* Ir(111) with one fcc-bound O atom per four top-layer Ir atoms (2×2 periodicity), surface Ir atom (bonded to 9 Ir, and to C of the adsorbate; 1.1 Å below the adsorbate-free surface's top heavy atom) beside intact adsorbed CF, surface concentration Γ = 0.98 nm⁻²: r2SCAN ΔSCF on r2SCAN+rVV10 geometries (remark: its lab check passed, but had no case like this; at best metastable, as a reacted form is lower; a bond of the surface opens) binding energy E_b of the iridium 4f7/2 level with respect to the Fermi energy after calibration to one experimental line 60.62 eV, Ir 4f7/2 binding energy shift relative to the substrate peak -0.19 eV, initial-state part of BE(Ir 4f7/2) − BE(substrate Ir 4f7/2) -0.44 eV, Ir 4f7/2 core-level shift from the substrate line (final-state part only) 0.25 eV